DFT results

According to DFT-LDA, Fe2CoNi [Pmmm] has a density of electronic states g(E) within roughly 0.2 eV on either side of the Fermi level of 1.377 states/eV per atom, a mean Fermi speed of 2.387 10⁵ m/s, a spin polarisation of the electronic states near the Fermi level of -2.44 % and a largest single-site spin moment (m_max) of 2.256 μ_B. At the GFN1-xTB (tight binding) level, Si2CN4 [Aea2] (remark: doubtful) shows a hole effective mass (harmonic mean over directions) of 2.668 m₀.